First-principles data

Q: What does RPBE at r2SCAN's lattice give for interstitial B in BN (space group F-43m) (charge +1, D2d symmetry)?
A: The mean B–N distance (defect B to 2 N neighbours) is 1.429 Å.